Calculated properties

Calculations on an O atom (bonded to 2 Si at 1.64 Å with an angle of 123°; 5.8 Å from the defect's centre; 3.8 Å into the amorphous SiO2 from the other interface) at interstitial H (charge +1; 3.1 Å into the amorphous SiO2 from the interface) in a stack of SiO2 (nitrided) on SiC (4H polytype, (11-20) plane) with HSE06 ΔSCF (remark: atoms' shifts narrowly missed their lab check; one small model of the interface) yield a core-level O 1s binding-energy shift (relative to the same atom without the defect) of 0.47 eV. With HSE06 hybrid DFT, we obtain for Hf on Al's site next to Hf on Al's site in α-Al2O3 [R-3c] (charge 0, spin 1, about Ci symmetry, nucleus: O with 3 Al at 1.84 to 2.11 Å and 1 Hf at 2.11 Å, 2.11 Å from the atom with the most spin, mean of 2 alike) (remark: the ground state is unsure) a principal ¹⁷O hyperfine value (smallest in size) of 0.48 MHz, a principal ¹⁷O hyperfine value (middle in size) of 0.64 MHz, a principal ¹⁷O hyperfine value (largest in size) of -6.01 MHz and a core-polarization part of the isotropic ¹⁷O hyperfine coupling of 1.16 MHz. Calculations on an O vacancy with one H 3.1 Å away (charge 0; as H on metal; the missing O was bonded to 1 In and 2 Ga; the metals nearest to the vacant site are Ga at 1.9 Å, Ga at 2.2 Å, In at 2.2 Å, Ga at 2.6 Å and Ga at 3.5 Å) in a-In-Ga-O (cation ratio In:Ga = 1:1) with HSE06 hybrid DFT (remark: not checked against measurements; a learned potential made the glass; it may ionize in a larger cell) yield an energy relative to the mean of the two neighbouring charge states (positive if this form is never stable) of 1.57 eV. With rev-vdW-DF2, we obtain for the band of the O-H stretch of hydrogen-bonded OH bonded to three Hf (one mode per cell) at the reacting site after the step N-H* + HfCl4 → N-HfCl3* + HCl on aminated monoclinic HfO2(001), with 3.8 bridging NH2 and 3.8 bridging OH per nm² (1.1 nm² cell) (remark: the product may have lower forms) a mean length of the stretching bonds of 0.989 Å. Calculations on the gas-phase ligand exchange Ti(N(CH3)2)4 + AlI3 → Ti(N(CH3)2)3I + Al(N(CH3)2)I2 with PW6B95-D3(BJ)//ωB97X-D3(BJ) (remark: not checked against measurements) yield a reaction enthalpy at 298 K of -65.1 kJ/mol. With r²SCAN+rVV10, we obtain for a short-circuited W(110)/Hf0.5Zr0.5O2(001)/W(110) capacitor with a polar Pca2_1 film (8-cation-layer film, cation-ordered, strained bcc W electrodes matching the film, abrupt single domain, cubic fluorite taken as zero polarization, P pointing from bottom interface to top, one O added between cation planes 2 and 3 from the bottom, 1 per 79 Å², charge-neutral cell, counting starts at the interface P points away from) (remark: not checked against measurements; the added atom left the layer that it was put in) a mean cation Bader charge in cation plane 1 of 2.49 e, a mean cation Bader charge in cation plane 2 of 2.66 e, a mean cation Bader charge in cation plane 3 of 2.67 e, a mean cation Bader charge in cation plane 4 of 2.67 e, a mean cation Bader charge in cation plane 5 of 2.67 e and a mean cation Bader charge in cation plane 6 of 2.67 e. Calculations on interstitial C at the Σ5 (310)[001] symmetric tilt grain boundary in θ-CuAl2 (1.1 solute atoms per nm²) with r2SCAN meta-GGA (remark: may include another fault beside the boundary) yield a shortest C-Al distance of 1.99 Å and an expansion normal to the boundary, relative to the clean one of 0.07 Å. With r2SCAN meta-GGA, we obtain for an O atom (bonded to 3 Ga; 3.03 Å from the defect) at interstitial H (charge -1; as a hydroxyl; nearest metals Ga at 2.4 Å, Zn at 2.5 Å, Zn at 2.6 Å, Zn at 2.6 Å and Ga at 2.7 Å) in a-Ga-Zn-O (cation ratio Ga:Zn = 2:1) (remark: such values missed their lab check; a learned potential made the glass; metals trap two of the electrons; includes a lasting rearrangement of the glass) a quadrupole coupling C_Q of ¹⁷O of 5.72 MHz and a field-gradient asymmetry η of 0.25. Calculations on a surface Zn atom (bonded to 3 O, and to O of the adsorbate; level with the adsorbate-free surface's top heavy atom) beside reacted acetic acid (split into C2H3O2 (on Zn) and H (on O)) on bare wurtzite ZnO(10-10) (coverage 0.75 per nm²) with PBEsol ΔSCF on r²SCAN+rVV10 geometries (remark: other products may be lower) yield a core-level Zn 2p3/2 binding-energy shift (relative to the substrate's own line) of 0.58 eV. Calculations on gaseous BaI2 (name: barium diiodide) with G0W0@ωB97X-D3(BJ)//ωB97X-D3(BJ) yield a binding energy of occupied level 1 (counted from the highest, with levels of like energy grouped) of 9.0 eV. Calculations on the gas-phase dissociative electron attachment e⁻ + Nb(O)H(OiPr)2 → NbH(OiPr)2 + O⁻ with ωB97M-V//ωB97X-D3(BJ) (remark: not checked against measurements) yield a thermochemical threshold energy at 0 K of 6.04 eV. Calculations on Ca on Li's site in ferroelectric LiTaO3 [R3c] (with the pure elements as reservoirs) with r²SCAN with HSE06 band edges (remark: not checked against measurements) yield a formation energy with Fermi level in mid gap of -2.22 eV and a most stable charge with Fermi level in mid gap of 1 e. With optB88-vdW//rev-vdW-DF2, we obtain for Si2Cl6 on CO-covered, Si-terminated CoSi2(111) (CO coverage 3.6 nm⁻²) (periodic surface cell of 1.12 square nanometres) (remark: the same calculation in rev-vdW-DF2 missed its lab check on clean surfaces) an adsorption energy (negative if bound) of -0.83 eV and a change in adsorption energy from the clean surface (positive if weaker) of -0.18 eV. With r²SCAN+rVV10, we obtain for the etch step (*N)(*O)2Si(NH2) + HF(g) + H2O(g) → (*N)(*O)SiF(NH2) + *OH + H2O(g) (HF breaking the Si-O back bond, with H2O as the proton's relay) on amorphous Si2N2O with 1.7 NH2, 3.4 OH and 3.4 NH per nm² (at the Si that starts bonded to O at 1.63, O at 1.64, N at 1.71 and N at 1.72 Å, whose 1.63 Å bond breaks, 1.18 nm² cell) (remark: its edge-sharing tetrahedra may be unusually reactive; one patch of a glass that a learned potential made; one site of one small amorphous model; the surface is metastable, as it has a lower form) a length of the new Si-F bond in the product of 1.60 Å and a length of the new O-H bond in the product of 0.97 Å. With r²SCAN with a full core hole, we obtain for a hydroxyl's O at interstitial H (charge +1) in amorphous In-Ga oxide (In:Ga = 3:1) (remark: such values missed their lab check; a learned potential made the glass; some sites aren't minima in HSE06; some sites include a lasting rearrangement of the glass) a scatter (1σ) of the shift of the centroid of the O K-edge absorption (over 33 sites) of 0.21 eV, a shift of the centroid of the O K-edge absorption (relative to the same atom without the defect, mean over the 9 sites where it's bonded to 2 In and 1 Ga) of 0.92 eV, a shift of the centroid of the O K-edge absorption (relative to the same atom without the defect, mean over the 17 sites where it's bonded to 3 In) of 1.04 eV and a shift of the centroid of the O K-edge absorption (relative to the same atom without the defect, mean over the 3 sites where it's bonded to 1 In and 1 Ga) of 0.84 eV. With rev-vdW-DF2, we obtain for the band of the antisymmetric deformation of GeH3 bonded to Si (2 modes per cell) at the reacting site after the step GeH4(g) → GeH3* + H* (at the two atoms of one dimer (bare Si and bare Si)) on clean Si0.75Ge0.25(001)(2×1) (slab model with a cell area of 2.4 nm²) (remark: not checked against measurements; the product may have lower forms) an infrared intensity (per cell, field normal to the surface) of 2.6 km/mol. With r²SCAN ΔSCF on r²SCAN+rVV10 geometries, we obtain for a surface Si atom (bonded to 3 Si, and to Cl of the adsorbate; 0.4 Å below the adsorbate-free surface's top heavy atom) beside reacted MoO2Cl2 (split into ClMoO2 (on Si) and Cl (on Si)) on pristine p(2×2)-reconstructed Si(100) with buckled dimers (at a coverage of 0.85/nm²) (remark: its lab check passed, but had no case like this; other products may be lower) a core-level Si 2p3/2 binding energy (from the vacuum level of the adsorbate-free surface, calibrated to one measured line) of 105.07 eV, a core-level Si 2p3/2 binding-energy shift (relative to the substrate's own line) of 0.82 eV, an initial-state part of the Si 2p3/2 shift (relative to the substrate's own line) of 0.60 eV and a final-state (screening) part of the Si 2p3/2 shift (relative to the substrate's own line) of 0.22 eV. Calculations on an extra Ir atom in amorphous MgAl2O4 (mean over cells' lowest sites) with HSE06 on r²SCAN geometries (remark: not checked against measurements; a learned potential made the glass) yield a transition level above valence band (+3/+2) of 1.91 eV, a transition level above valence band (+2/+1) of 1.97 eV and a transition level above valence band (+1/-1) of 3.51 eV. Calculations on an interstitial Ni atom in densified a-SiO2 (charge state 0, averaged over the lowest-energy site in each cell) with HSE06 on r²SCAN geometries (remark: not checked against measurements; the glass is a bond-switching model) yield a solution energy (against a free Ni atom) of -0.96 eV. With HSE06-D3//r²SCAN+rVV10, we obtain for SiH3(NiPr2) on the OH/H-terminated Si0.5Ge0.5(100) surface (OH on each dimer's Si, H on its Ge, on alternate sides of the row) (0.82 intact molecules per nm²) (remark: not checked against measurements; one random arrangement of the alloy) an adsorption energy (negative if bound) of -0.81 eV. With GGA-PBEsol, we obtain for W_5/TiO2(110) (rutile, clean surface) (not reacted with the substrate) (remark: the same calculation in r2SCAN+rVV10 missed its lab check; depends on the slab's thickness; the flat form isn't level) an energy of the heaped or upright form less the flat-lying form of -1.94 eV. Calculations on the O_As-Sn_Ga complex in gallium arsenide (charge +1, spin 1/2, about C3v symmetry, nucleus: O with 3 Ga at 2.02 to 2.03 Å, part of the defect, 2.97 Å from the atom with the most spin) with HSE06 hybrid DFT (remark: this charge is never the stable one) yield a net p spin on the atom (in its PAW sphere) of 0.055 electrons. With optB88-vdW//rev-vdW-DF2, we obtain for the reaction Sc(N(CH3)2)* → Sc(CH3NCH2)* + H* on Sc/Si-terminated ScSi(010) (axes c < a < b) (remark: the same calculation in rev-vdW-DF2 missed its lab check; the barrier may be too low, as DFT didn't follow the whole path) an activation barrier from the adsorbed reactant of 0.64 eV. With r2SCAN meta-GGA, we obtain for an O atom (bonded to 4 Zn; 2.71 Å from the defect) at an O vacancy holding one H (charge -1; as H on metal; the missing O was bonded to 2 Ga and 2 Zn; nearest metals Zn at 1.3 Å, Ga at 1.9 Å, Ga at 2.4 Å, Zn at 2.5 Å and Zn at 2.9 Å) in amorphous In-Ga-Zn-O (In:Ga:Zn = 1:1:4) (remark: not checked against measurements; a learned potential made the glass; metals trap two of the electrons, and in HSE06 such forms are almost never as stable as charge +1; without the cell's charged background, about 0.2 eV higher per unit of positive charge; with the core hole its sign may differ) an initial-state O 1s binding-energy shift (relative to its element's mean in the defect-free film) of 0.06 eV and an initial-state O 1s binding-energy shift (relative to the same atom without the defect) of 0.06 eV. Calculations on the reaction Si2H6* → 2 SiH3* on Ni/Si-terminated NiSi(111) precovered with 1.9 (Cp) per nm² (periodic surface cell of 1.54 square nanometres) with r²SCAN+rVV10//rev-vdW-DF2 (remark: the same calculation in rev-vdW-DF2 missed its lab check on clean surfaces' barriers; only an estimate, as no saddle converged) yield an activation barrier from the adsorbed reactant of 0.36 eV, a reverse activation barrier from the separately adsorbed products of 1.96 eV and an energy of the transition state relative to the gas-phase reactant of -0.10 eV. With r2SCAN meta-GGA, we obtain for ZrO2 in the polar orthorhombic Pca2_1 phase ((011) film, +2% biaxial strain, homogeneous switching with exchange of the polar and spacer layers) (remark: not checked against measurements) a switching barrier of 40.3 meV per formula unit and a spontaneous polarization (half the charge switched along c) of 44.9 μC/cm². Calculations on grain-boundary P in bcc W, S3 (112)[1-10] symmetric tilt boundary (1 solute atom per 0.74 nm²) with GGA-PBEsol (remark: only its sign in r2SCAN was checked against measurements) yield a Rice-Wang change in the work of separation per solute atom (negative if embrittling) (solute at its most stable site on either fracture surface) of -2.83 eV. Calculations on BAs (F-43m) at 6.25% Ge occupancy of the B site (2.3×10²¹ Ge atoms per cm³) (neutral dopants arranged periodically, fixed undoped r2SCAN cell, without spin-orbit interaction) with TASK on r²SCAN geometries (remark: the same calculation in HSE06 missed its lab check) yield a calculated change in the band gap on doping (between the host-like band edges) of -0.176 eV. Calculations on an O atom (bonded to 1 Ga and 3 Zn; 3.31 Å from the defect) at an O vacancy with one H 2.4 Å away (charge -1; as H on metal; the missing O was bonded to 2 Ga and 1 Zn; the metals nearest to the vacant site are Zn at 1.4 Å, Ga at 1.4 Å, Ga at 2.0 Å, Zn at 3.4 Å and Zn at 3.7 Å) in InGaZnO4 (amorphous, quench rate = 3 K/ps) with HSE06 on r²SCAN geometries (remark: such values missed their lab check; a learned potential made the glass; it may ionize in a larger cell; metals trap two of the electrons, and in HSE06 such forms are almost never as stable as charge +1) yield a quadrupole coupling C_Q of ¹⁷O of -2.86 MHz. Calculations on the reaction in water in which H2O2 oxidizes the Si–H bond of Si(SiH3)3–H (a molecular model of silicon) (1 extra explicit H2O, 1 M etchant, multistep oxidation) with ωB97M-V/SMD//B3LYP-D4 (remark: this method missed its lab check) yield an electronic energy of the reactant complex relative to the separated reactants of -18.7 kJ/mol, an electronic energy of the first transition state relative to the separated reactants (Si-O forms) of 92.4 kJ/mol, an electronic energy of the intermediate relative to the separated reactants (adduct) of 89.0 kJ/mol, an electronic energy of the second transition state relative to the separated reactants (H-O forms, Si-H breaks and O-O breaks) of 111.5 kJ/mol and an electronic energy of the product complex relative to the separated reactants of -431.9 kJ/mol. With r²SCAN+rVV10, we obtain for a Si atom (in Cl3Si; bonded to 3 Cl, and to Cu of the surface) of reacted SiCl4 (split into Cl3Si (on Cu) and Cl (on Cu)) on adsorbate-free Cu (100) facet (at a coverage of 0.99/nm²) (remark: other products may be lower) a shortest bond length Si-Cl of 2.06 Å, a longest bond length Si-Cl of 2.15 Å, a bond length Si-Cu (to the surface) of 2.21 Å and a height above the adsorbate-free surface's top heavy atom of 2.1 Å. With r²SCAN-D4//ωB97X-D3(BJ), we obtain for the gas-phase protolysis Pt(CH3)CpF2 + HF → PtCpF3 + CH4 (remark: the same calculation in ωB97M-V missed its lab check on activation energies) an activation enthalpy at 298 K (from separated reactants, singlet path) of 187.3 kJ/mol.